We ran r²SCAN on In2RhY (space group Cmcm) and found that its density is 8.066 g/cm³, its mean distance to the nearest neighbour is 2.781 Å, its lattice constant a is 4.382 Å, its lattice constant b is 10.18 Å, its lattice constant c is 7.780 Å and its mean distance from Y to its nearest neighbour is 2.879 Å. When NbTaS4 (space group R3m) (1/1 SL) is calculated with r2SCAN+D3(BJ), the density is 5.787 g/cm³, the mean distance to the nearest neighbour is 2.468 Å, the lattice constant a is 3.343 Å, the lattice constant c is 35.77 Å, the mean distance from Ta to its 6 nearest neighbours is 2.470 Å and the mean distance from Nb to its 6 nearest neighbours is 2.466 Å. In the lab, MnRb2Br2Cl2 (K2NiF4 type, I4/mmm) shows a = 5.073, c = 16.924 Å (X-ray powder diffraction). We ran PBEsol on MnRb2Br2Cl2 (space group I4/mmm) (1/1 SL) (remark: not the ground state) and found that its density is 3.598 g/cm³, its mean distance to the nearest neighbour is 2.802 Å, its lattice constant a is 5.013 Å, its lattice constant c is 16.77 Å, its mean distance from Br to its nearest neighbour is 2.648 Å and its mean distance from Cl to its nearest neighbour is 2.506 Å. We ran r²SCAN on ZrSe (space group Cmcm) and found that its density is 7.073 g/cm³, its mean distance to the nearest neighbour is 2.755 Å, its lattice constant a is 3.521 Å, its lattice constant b is 6.109 Å, its lattice constant c is 7.430 Å and its mean distance from Se to its 6 nearest neighbours is 2.755 Å. We ran r²SCAN on ZnNi2IrSc2Hf2 (space group R-3m) (2/2 SL) and found that its density is 10.19 g/cm³, its mean distance to the nearest neighbour is 2.684 Å, its lattice constant a is 4.549 Å, its lattice constant c is 22.42 Å, its mean distance from Sc to its 14 nearest neighbours is 3.003 Å and its mean distance from Hf to its 14 nearest neighbours is 2.960 Å. Measurements on SnS2 (berndtite, P-3m1) find a density of 4.5 g/cm³ (synthetic). We ran r²SCAN on SnS2 (space group I-42d) and found that its density is 3.518 g/cm³, its mean distance to the nearest neighbour is 2.409 Å, its lattice constant a is 5.894 Å, its lattice constant c is 9.935 Å and its mean distance from Sn to its 4 nearest neighbours is 2.409 Å. We ran HSE06 on Nb2LuYO8 (space group C2) (1/1 SL) and found that its density is 6.623 g/cm³, its mean distance to the nearest neighbour is 1.940 Å, its lattice constant a is 7.012 Å, its lattice constant b is 10.92 Å, its lattice constant c is 5.055 Å and its β of the conventional cell is 131.6 °. We ran r²SCAN on AgAuC2O6 (space group R32) (2 + 2 superlattice) and found that its density is 6.095 g/cm³, its mean distance to the nearest neighbour is 1.488 Å, its lattice constant a is 4.980 Å, its lattice constant c is 32.34 Å, its mean distance from Ag to its 6 nearest neighbours is 2.317 Å and its mean distance from Au to its 6 nearest neighbours is 2.299 Å. When CdMgTeSe (space group Cm) (4/4 SL) is calculated with r²SCAN, the density is 5.784 g/cm³, the mean distance to the nearest neighbour is 2.802 Å, the lattice constant a is 13.64 Å, the lattice constant b is 4.115 Å, the lattice constant c is 14.28 Å and the β of the conventional cell is 100.2 °. We ran HSE06 on Cu2RbCsSSe (space group Amm2) (1/1 SL) and found that its density is 3.664 g/cm³, its mean distance to the nearest neighbour is 2.624 Å, its lattice constant a is 5.182 Å, its lattice constant b is 5.302 Å, its lattice constant c is 15.06 Å and its mean distance from Cs to its 9 nearest neighbours is 3.720 Å. When Nb4Se3S3 (space group P-1) (2 + 2 superlattice) is calculated with r²SCAN, the density is 5.987 g/cm³, the mean distance to the nearest neighbour is 2.486 Å, the lattice constant a is 6.376 Å, the lattice constant b is 6.900 Å, the lattice constant c is 9.129 Å and the mean distance from Se to its 3 nearest neighbours is 2.641 Å. When Zn2SeS (space group P3m1) (2 + 2 superlattice) is calculated with r²SCAN, the density is 4.754 g/cm³, the mean distance to the nearest neighbour is 2.371 Å, the lattice constant a is 3.903 Å, the lattice constant c is 12.80 Å, the mean distance from S to its 4 nearest neighbours is 2.360 Å and the mean distance from Se to its 4 nearest neighbours is 2.429 Å. We ran r²SCAN on RuFeSi4 (space group Pmma) (2/2 SL) and found that its density is 5.605 g/cm³, its mean distance to the nearest neighbour is 2.335 Å, its lattice constant a is 3.936 Å, its lattice constant b is 5.169 Å, its lattice constant c is 7.843 Å and its mean distance from Fe to its 8 nearest neighbours is 2.386 Å. We ran r²SCAN on TiCu4GeS6 (space group Cm) and found that its density is 4.266 g/cm³, its mean distance to the nearest neighbour is 2.256 Å, its lattice constant a is 6.494 Å, its lattice constant b is 11.04 Å, its lattice constant c is 6.475 Å and its β of the conventional cell is 108.1 °. As measured, Pd (Fm-3m) has a density of 12 g/cm³ (near STP). When hexagonal close-packed Pd is calculated with r²SCAN, the density is 11.78 g/cm³, the mean distance to the nearest neighbour is 2.738 Å, the lattice constant a is 2.738 Å, the lattice constant c is 4.621 Å and the mean distance from Pd to its 12 nearest neighbours is 2.769 Å. When Rh2HfAsP (space group P-3m1) (2/2 SL) is calculated with r²SCAN, the density is 9.976 g/cm³, the mean distance to the nearest neighbour is 2.423 Å, the lattice constant a is 3.934 Å, the lattice constant c is 12.18 Å, the mean distance from P to its 7 nearest neighbours is 2.500 Å and the mean distance from As to its 7 nearest neighbours is 2.556 Å. When LaCoGeP (space group P4/nmm) is calculated with PBEsol, the density is 6.598 g/cm³, the mean distance to the nearest neighbour is 2.482 Å, the lattice constant a is 4.050 Å, the lattice constant c is 9.251 Å and the mean distance from Ge to its 5 nearest neighbours is 2.328 Å. When Mg2ZnAl2 (space group P2/m) is calculated with PBEsol, the density is 3.072 g/cm³, the mean distance to the nearest neighbour is 2.787 Å and the mean distance from Zn to its 12 nearest neighbours is 2.985 Å. When Mn4Al2InGa (space group P4/mmm) (1 + 1 superlattice) is calculated with PBEsol, the density is 6.990 g/cm³, the mean distance to the nearest neighbour is 2.612 Å, the lattice constant a is 3.889 Å, the lattice constant c is 7.199 Å, the mean distance from In to its 12 nearest neighbours is 2.735 Å and the mean distance from Ga to its 12 nearest neighbours is 2.632 Å. Measurements on YSF (hexagonal β, P63/mmc) find a density of 3.93 g/cm³ (293 K, directly measured, not X-ray, direct density measurement). When YSF (space group C2/m) is calculated with HSE06, the density is 3.990 g/cm³, the mean distance to the nearest neighbour is 2.447 Å, the lattice constant a is 9.155 Å, the lattice constant b is 3.930 Å, the lattice constant c is 6.721 Å and the β of the conventional cell is 105.5 °. When SnMgPbSe3 (space group P3m1) is calculated with PBEsol, the density is 6.458 g/cm³, the mean distance to the nearest neighbour is 2.882 Å, the lattice constant a is 4.134 Å, the lattice constant c is 10.20 Å and the mean distance from Se to its 6 nearest neighbours is 2.934 Å. We ran r²SCAN on InNi2Cu2Sb (space group P-4m2) (2/2 SL) and found that its density is 9.155 g/cm³, its mean distance to the nearest neighbour is 2.581 Å, its lattice constant a is 4.924 Å, its lattice constant c is 7.197 Å, its mean distance from Cu to its 6 nearest neighbours is 2.484 Å and its mean distance from Ni to its 6 nearest neighbours is 2.495 Å. When Ba2HFI2 (space group P-4m2) (1/1 SL) is calculated with r²SCAN, the density is 5.213 g/cm³, the mean distance to the nearest neighbour is 2.995 Å, the lattice constant a is 4.708 Å, the lattice constant c is 7.882 Å, the mean distance from F to its 4 nearest neighbours is 2.704 Å and the mean distance from H to its 4 nearest neighbours is 2.704 Å. When Zn2SiGeP4 (space group Pc) (2/2 SL) is calculated with r²SCAN, the density is 3.770 g/cm³, the mean distance to the nearest neighbour is 2.263 Å, the lattice constant a is 6.581 Å, the lattice constant b is 7.644 Å, the lattice constant c is 6.600 Å and the β of the conventional cell is 109.5 °.